Simulation summary

* AlTaOs2 in Fm-3m, no. 225, temperature: 300: Boltzmann equation in r2SCAN mean width of the phonons, as a share of their frequency, at 300 K by the Boltzmann equation in r2SCAN 0.27 %, share of the lattice thermal conductivity that is tunnelling between modes at 300 K by the Boltzmann equation in r2SCAN 0.29 %
* Ta2Cu5LiTe8 in P-4m2, no. 115, temperature: 300: Boltzmann equation in r2SCAN+rVV10 mean width of the phonons, as a share of their frequency, at 300 K by the Boltzmann equation in r2SCAN 11.25 %
* CdAgRbTe2 in I-4m2, no. 119: Boltzmann equation in r2SCAN+rVV10 mean width of the phonons, as a share of their frequency, at 300 K by the Boltzmann equation in r2SCAN 15.28 %
* MnSiN2 in I-42d, temperature: 300: Boltzmann equation in r2SCAN mean width of the phonons, as a share of their frequency, at 300 K by the Boltzmann equation in r2SCAN 0.51 %, share of the lattice thermal conductivity that is tunnelling between modes at 300 K by the Boltzmann equation in r2SCAN 0.34 %
* MnGe2O6 in P42/mnm, no. 136, temperature: 300, grain: 20: Boltzmann equation in r2SCAN mean width of the phonons, as a share of their frequency, at 300 K by the Boltzmann equation in r2SCAN 0.82 %, share of the lattice thermal conductivity that is tunnelling between modes at 300 K by the Boltzmann equation in r2SCAN 1.57 %